Calculated properties

Task: estimate the WC result for the (001) surface of Ca4Mg (P-421c) (15.4 Å film) (remark: doubtful: it includes the strain energy of another functional's geometry).
Answer: surface energy γ 0.77 J/m²

Q: What does HLE17 give for a germanium substitutional on aluminum in K₃AlO₃ (C2/m) (1 out of 4)?
A: The cell spin magnetic moment is 1 μB and the largest atomic spin magnetic moment is 0.206 μB.

Q: What does r²SCAN give for a neutral missing germanium atom in V₆SnGe (Pm-3) (32-atom supercell)?
A: The average DOS within approximately ±0.4 eV of the Fermi level is 1.189 states/eV per atom.

Task: estimate the HSE result for the (110) surface of Zr8Sn (I4/mmm) (13.6 Å film).
Answer: calculated band gap 0.00 eV

Task: estimate the GGA-PBEsol result for the (001) facet of AgIn₄ (I4/m) (film thickness 7.3 Å) (remark: doubtful: the cell's symmetry or starting geometry may have kept it from a lower structure).
Answer: average DOS within approximately ±0.2 eV of the Fermi level 0.535 states/eV per atom

Q: What does vdW-DF3-opt2 give for the (100) surface of Ti3In (I4/mmm) (6.0 Å film)?
A: The average DOS within approximately ±0.2 eV of the Fermi level is 1.707 states/eV per atom.

Task: estimate the HSE result for Hf₂AlGe₄ (P-4m2).
Answer: average DOS within approximately ±0.4 eV of the Fermi level 0.225 states/eV per atom

Task: estimate the r²SCAN result for the (001) surface of Sc5Sb4S (I4/mmm) (14.2 Å film).
Answer: surface energy γ 0.60 J/m²

Q: What does LDA+U+SOC give for the (10-10) surface of CsNiI3 (P63/mmc) (6.8 Å film) (remark: not the ground state; doubtful: it includes the strain energy of another functional's geometry)?
A: The surface energy γ is 0.11 J/m².

Task: estimate the rSCAN result for a gallium substitutional on magnesium in Mg₆TiO₈ (Fm-3m) (dopant: Ga, 16.7%).
Answer: cell spin magnetic moment 0.984 μB and largest atomic spin magnetic moment 0.789 μB

Q: What does vdW-DF-cx give for the (110) facet of RhPd₅ (P4/mmm) (film thickness 7.7 Å) (remark: doubtful)?
A: The average DOS within approximately ±0.2 eV of the Fermi level is 2.068 states/eV per atom.

Task: estimate the optB88-vdW result for an antimony substitutional on tungsten in WMo₂Se₂Te₄ (P-6m2) (1 out of 4) (remark: doubtful).
Answer: cell spin magnetic moment 0.002 μB and largest atomic spin magnetic moment 0.001 μB

Task: estimate the PET-MAD-S 1.6 (machine-learned potential) result for Al₂SSe₂ (Cm).
Answer: volume per atom 24.3 Å^3/atom

Q: What does GW (G0W0@PBEsol) give for Mg2Cd5STe6 (Cm)?
A: The calculated maximum bandgap in the neighbourhood of the Fermi energy is 1.515 eV and the calculated electronic gap between occupied and empty levels is 1.515 eV.

Task: estimate the HSE result for an antimony substitutional on selenium (next to 6 Ge) in SnGe₅Se₃Te₃ (Cm) (1 out of 9).
Answer: calculated maximum bandgap in the neighbourhood of the Fermi energy 0.502 eV and calculated electronic gap between occupied and empty levels 0.000 eV

Task: estimate the GGA-PBEsol result for TiCoRh (P2/c).
Answer: formation enthalpy -0.48 eV atom⁻¹

Task: estimate the HSE result for a neutral missing indium atom (site 3 of 3) in In₃Ga₄P₆As (Cm) (28-atom supercell, elemental reference states) (remark: doubtful: it includes the strain energy of another functional's geometry).
Answer: ΔE_f 4.75 eV

Q: What does rVV10 give for W₃MoSe₆Te₂ (Imm2)?
A: The calculated maximum bandgap in the neighbourhood of the Fermi energy is 0.787 eV and the calculated electronic gap between occupied and empty levels is 0.787 eV.

Task: estimate the r2SCAN+SOC result for the neutral boron interstitial in Hf₃ZrIn₃ (P6₃/m) (28-atom supercell, elemental reference states) (remark: doubtful: it includes the strain energy of another functional's geometry).
Answer: ΔE_f -1.45 eV

Task: estimate the HSE result for a neutral Mg vacancy in MgAc2O4 (I4/mmm) (35-atom cell, from the pure elements) (remark: doubtful: it includes the strain energy of another functional's geometry).
Answer: ΔE_f 9.29 eV

Q: What does GGA-PBEsol give for neutral antisite lead on the zirconium sublattice (7-fold site) in Zr₅Pb₃As (P6₃/mcm) (36-atom supercell)?
A: The average DOS within approximately ±0.4 eV of the Fermi level is 0.535 states/eV per atom.

Task: estimate the GGA-PBEsol result for the (101) facet of CsRu₂As₂ (I4/mmm) (film thickness 11.6 Å).
Answer: E_vac − E_F 3.98 eV

Q: What does HISS give for a palladium substitutional on platinum in Pt₂Ag (I4/mmm) (1 out of 18)?
A: The average DOS within approximately ±0.4 eV of the Fermi level is 0.657 states/eV per atom.

Q: What does r²SCAN give for the (101) facet of Ru₂IrSi₃ (P4/mmm) (film thickness 11.2 Å)?
A: The surface energy γ is 1.62 J/m².